Simulation summary

We ran DFT (PBE) on the (001) surface of rock-salt PbSe (Fm-3m) (12.2 Å film) and found that its E<sub>surf</sub> is 0.17 J m-2.
We ran PBE+U on the Cd<sub>3</sub>Zn<sub>2</sub>S<sub>3</sub>Se<sub>2</sub> (11-20) surface (R3m) (8.1 Å thin film) (remark: doubtful: it includes the strain energy of another functional's geometry) and found that its E<sub>surf</sub> is 0.27 J m-2.
When the SrHfSbBi (11-20) surface (R3m) (8.5 Å thin film) is calculated with PET-MAD-S 1.6 (machine-learned potential), the E<sub>surf</sub> is 0.76 J m-2.
We ran PET-OMat-S (machine-learned potential) on the YScO<sub>3</sub> (010) surface (P2<sub>1</sub>/m) (7.5 Å thin film) and found that its E<sub>surf</sub> is 1.05 J m-2.